crystal; system; functional; shortest arsenic–hydrogen distance [Å]; As–N interatomic distance [Å]
gaseous AsH2(hmds)⁻; doublet, in loosely held pieces, anion of: (bis(trimethylsilyl)amino)arsine; ωB97X-D3(BJ); 1.519; 2.662